Calculated properties

interstitial hydrogen in amorphous InGaZnO4 (mean over O sites bonded to 3 In + 1 Ga) was studied in DFT (r2SCAN) (remark: a learned potential made the glass; not checked against measurements), where its energy relative to the mean O site, charge state +1 equals 0.10 eV.